Task: estimate the r²SCAN, static, by perturbation theory result for Li2ZnGeO4 [Pc, monoclinic].
Answer: static powder SHG coefficient 0.59 pm/V and maximum static nonlinear optical coefficient d over all directions for parallel polarisations 1.29 pm/V